Hf2Zr3Zn (P4/mmm) / PET-OMat-S (machine-learned potential) / enthalpy of formation: -0.08 eV atom⁻¹
CsYSTe (R3m, no. 160) / LAK / enthalpy of formation: -1.83 eV atom⁻¹
Ti6Cd2Cu (Fmmm) / AM05 (remark: doubtful: it includes the strain energy of another functional's geometry) / enthalpy of formation: -0.06 eV atom⁻¹
HfTi3C4 (Cmmm) / HSE06 / enthalpy of formation: -0.99 eV atom⁻¹